DFT results

We ran hybrid DFT (HSE06) on CaCuTeF (P4/nmm) (+0.75% biaxial strain in the (001) plane) and found that its lowest optical phonon at the zone centre (negative if imaginary) is 49.25 cm⁻¹. When hcp Ir (P63/mmc) is calculated with DFT-PBEsol, the lowest optical phonon at the zone centre (negative if imaginary) is 127.4 cm⁻¹.